Simulation summary

r2SCAN predicts that Al3BO6 in P21, No. 4 has a ρ of 3.78 g/cc, a ΔE vs. competing phases of 34 meV atom⁻¹ and a cohesive energy per atom of 6.51 eV atom⁻¹.
G0W0 from r2SCAN predicts that Cs3TlV2O6F2 in P-3m1 has a theoretical Eg,dir − Eg (G0W0, no excitonic effects) of 0.03 eV.
Our DFT code (PBEsol) gives Si: the Si(001) surface with 1 B, 1 Cl and 3 H added, and 1 Si removed, structure 528df9 an energy relative to the starting structure of -0.27 eV.
r2SCAN gives a (0001)-oriented Ti3As4Se2S4 surface in P-3m1, No. 164 (alternative slab cut) a surface energy σ of 0.05 J m⁻².
r2SCAN predicts that YNiBeC in P4/nmm, No. 129 has a magnetic moment per atom of 0.00 μB per atom.
r2SCAN+rVV10 predicts that Ca2CdN2 in I4/mmm, No. 139 has a cell volume per atom of 16.9 Å3/atom.
r2SCAN+rVV10 predicts that TaAs in P-6m2 has a cell volume per atom of 17.2 Å3/atom.
r2SCAN+rVV10 predicts that ScAlCO in P63mc has a ρ of 3.60 g/cc, a ΔE vs. competing phases of -37 meV atom⁻¹ and a cohesive energy per atom of 6.59 eV atom⁻¹.
r2SCAN gives scandium trifluoride (ScF3) in Pm-3m, No. 221 a magnetic moment per atom of 0.00 μB per atom.
r2SCAN+rVV10 predicts that a (110)-oriented PdBi2 surface in Fm-3m, No. 225 has a surface energy σ of 0.74 J m⁻².
VASP (PBE+U) gives the mercury–oxygen complex in Al9Ga27N36 an EPL of 2.98 eV and an electron radiative capture coefficient of 3.83 10⁻¹³ cm³/s.
HSE06 defect energies in mass action predicts that InSe, doped with 10^17.1 cm⁻³ Cd, grown at 570 °C with anion share 1 has a log10 of the p-type carrier density in 1/cm³ of 16.67, a log10(compensating charge concentration [cm^-3]) of 15.11, a base-10 logarithm of the equilibrium solubility in cm⁻³ of 16.43 and a supersaturation in energy terms of 0.165 eV.